{"compound": "ErNaTe2", "space_group": "R-3m", "method": "MACE-MPA-0 (machine-learned potential)", "frequency of the lowest Γ-point optical mode (negative values denote imaginary frequencies) [cm-1]": 86.55}
{"compound": "Cd3MgSe3Te", "space_group": "Amm2", "method": "GGA-PBEsol", "frequency of the lowest Γ-point optical mode (negative values denote imaginary frequencies) [cm-1]": 24.90}
{"compound": "BiCs2Na", "space_group": "P6_3/mmc", "method": "GGA-PBEsol", "frequency of the lowest Γ-point optical mode (negative values denote imaginary frequencies) [cm-1]": 26.44}
{"compound": "LaLiNiSi", "space_group": "F-43m", "method": "MACE-MPA-0 (machine-learned potential)", "frequency of the lowest Γ-point optical mode (negative values denote imaginary frequencies) [cm-1]": 103.6}
{"compound": "Ag5AsSc", "space_group": "P4/mmm", "method": "HSE", "frequency of the lowest Γ-point optical mode (negative values denote imaginary frequencies) [cm-1]": 61.21}
{"compound": "SrCaSe4", "space_group": "C2/m", "method": "MACE-MPA-0 (machine-learned potential)", "frequency of the lowest Γ-point optical mode (negative values denote imaginary frequencies) [cm-1]": 42.71}
{"compound": "Al3CoY3Zn2", "space_group": "P-62m", "method": "SevenNet-l3i5 (machine-learned potential)", "frequency of the lowest Γ-point optical mode (negative values denote imaginary frequencies) [cm-1]": 89.47}
{"compound": "Al4CuRh3", "space_group": "Pmmm", "method": "PET-OMat-S (machine-learned potential)", "frequency of the lowest Γ-point optical mode (negative values denote imaginary frequencies) [cm-1]": 45.45}